Computed values

Within optB88-vdW, MgPb3Se2Te2 (Cmmm) is found to have a calculated electronic band gap of 0.43 eV. Within LDA, LiAsO2 (P4/nmm) is found to have a calculated electronic band gap of 0.87 eV. C6H8O4 (P1) (+3.6% biaxial strain in the (010) plane) was studied in LDA, where its calculated direct band gap equals 3.412 eV. Within HISS, Ta2WFe (P4/mmm) (spins alternating (001) planes) is found to have a calculated electronic band gap of 0.00 eV. Within r2SCAN, Ru2Ir9Co (P4/mmm) (remark: doubtful) is found to have a maximum local spin moment of 2.067 Bohr magnetons. Within optB88-vdW, C9H10As2 (P2_1) is found to have a calculated electronic band gap of 2.98 eV. Within PET-MAD-S 1.6 (machine-learned potential), CoVO4 (Cmmm) (-2% biaxial strain in the (100) plane) is found to have a volume of 8.7 Å3/atom. Within SevenNet-0 (machine-learned potential), IrAl7 (Fm-3m) is found to have a ΔHf of -0.21 eV atom⁻¹. Within r2SCAN, Zr4Rh4SbAs3 (P-43m) (-2.25% uniaxial deformation along [001], cell otherwise fixed) is found to have a hole effective mass (harmonic mean over directions) of 0.351 m₀, a total energy per atom referenced to zero strain of 7.559 meV atom⁻¹ and a tension-positive uniaxial stress of -5.564 GPa. Within r2SCAN, IrRu (P-3m1) is found to have a density of states N(E) averaged over approximately EF ± 0.2 eV of 0.941 states/eV per atom, an isotropic shear modulus μ (Hill approximation) of 167.3 GPa, an E_VRH of 434.3 GPa, a second-order elastic constant C11 of 635.8 GPa, a second-order elastic constant C12 of 214.6 GPa and a second-order elastic constant C13 of 212.0 GPa. PbSnS2 (P4/mmm) was studied in r2SCAN, where its volume equals 25.6 Å3/atom. Within PET-OMat-S (machine-learned potential), carborundum (P-4m2) (remark: doubtful: the cell is unstable against strain in DFT) is found to have an isotropic shear modulus μ (Hill approximation) of 101.8 GPa, an E_VRH of 254.2 GPa, a second-order elastic constant C11 of 287.2 GPa, a second-order elastic constant C12 of 61.60 GPa, a second-order elastic constant C13 of 108.7 GPa and a second-order elastic constant C33 of 424.5 GPa. In experiments on SiC (phase not stated), the shear modulus is 181 GPa (sublimed, 3.157 g/cm3) and the Young's modulus is 450 GPa (approximate).